DD-PBE0 on HSE06 geometries gives a complex of substitutional chlorine on the carbon site and a silicon vacancy (Cl_C–V_Si) in 4H-carborundum (4H polytype, charge +2, spin 3/2, on the hexagonal site of Si and the quasi-cubic site of C, about Cs symmetry, nucleus: C with 4 Si at 1.88 to 1.89 Å, 2.91 Å from the atom with the most spin, mean of 4 alike) (remark: a state with opposed spins is lower; the ground state is unsure) a carbon-13 contact hyperfine coupling of 5.87 MHz, a ¹³C anisotropic hyperfine parameter b (A∥ = a + 2b) of 1.71 MHz and a spin-up minus spin-down electron count in the atom's Voronoi cell of 0.046 electrons.